Compound, Symmetry, Case, Method, Remark, Result
β-Si3N4, P63/m, C on Si's site next to P on Si's site, hybrid DFT (HSE06), C_Si–P_Si(-5) can rearrange into a lower defect; C_Si–P_Si(-5) has rearranged away from the named sites; the host may rearrange around C_Si–P_Si(-5); C_Si–P_Si(-5) may not be converged; some electrons of C_Si–P_Si(-5) may be the host's own; some electrons of P_Si(-3) may be the host's own, "pairing energy ((C_Si–P_Si)′′′′′ from C_Si′′ + P_Si′′′, energy cost of separating the pair) 0.25 eV"
Sr6Sc2Al4O15, "C2, #5", "oxygen monovacancy, site 2a at 0 0.48 0, in the growth that favours it most", r2SCAN with HSE06 band edges, -, "formation energy (charge +2, Fermi level at VBM) -6.89 eV"
tetragonal rutile tin dioxide, -, antimony-on-tin substitution complexed with a gallium-on-tin substitution, hybrid DFT (HSE06), -, (+/2+) level relative to the valence band maximum 0.02 eV; (+/2+) level's depth below the conduction band minimum 2.82 eV; (0/+) level relative to the valence band maximum 0.37 eV; (0/+) level's depth below the conduction band minimum 2.47 eV
(10-11) Ti3Ni4Zn surface, "R-3m, #166", "Zn-terminated, with Ni beneath and, on the other side, Ni-terminated, with Ti, Ni, Ti, Ni and Ti beneath", DFT (r2SCAN), -, surface energy averaged over both terminations 2.21 J/m2; mean direction-averaged surface stress (tensile positive) 2.0 N/m
NiSi2 (nickel disilicide), "Cmce, #64", "(201) surface, Si-terminated, with Ni2Si2 beneath", DFT (r2SCAN), -, direction-averaged surface stress (tensile positive) 3.5 N/m
LaTaON2, Fmmm, -, DFT (r2SCAN), -, enthalpy of formation -2.20 eV atom⁻¹
kesterite Cu2BeSnSe4, -, "aluminum-on-beryllium substitution, in the growth that favours it most", r2SCAN with HSE06 band edges, -, defect formation energy with E_F halfway between the VBM and CBM 0.29 eV
bixbyite In2O3, Ia-3, Hf on In's site next to Ti on In's site, DFT (r2SCAN), -, "pairing energy ((Hf_In–Ti_In)•• from Hf_In• + Ti_In•, energy cost of separating the pair) -0.24 eV"
(110) AgAlGeO4 surface, "I-4, #82", "O-terminated, with AgAl beneath, from the bulk band edges", DFT (r2SCAN), -, electron affinity χ 5.03 eV
MgGeSb2, I-42d, "(001) surface, ending in half a plane of Sb over MgGe", r2SCAN+rVV10, -, E_surf 0.69 J/m2
PdSn3, "Cmce, #64", "neutral palladium monovacancy, Pd-rich", DFT (r2SCAN), -, defect formation energy (no ionic relaxation) 1.75 eV; ΔM_net 0.0 μ_B
C10H8Br4CdN2, "P21/c, #14", -, r2SCAN+rVV10, -, nearest-neighbour H–C distance 1.08 angstrom; nearest-neighbour N–C distance 1.34 angstrom; C–C nearest-neighbor distance 1.39 angstrom; nearest-neighbour C–Br distance 1.89 angstrom; nearest-neighbour N–Cd distance 2.39 angstrom; nearest-neighbour H–Br distance 2.69 angstrom